Calculated properties

[PBEsol+DMFT] Mg2NiAg in Fm-3m, (110) surface, 4.5 Å film: largest long-lived d-shell local moment in the paramagnetic state = 0.060 Bohr magnetons, maximum instantaneous local moment of a d shell = 0.859 Bohr magnetons, quasiparticle mass renormalization = 1.158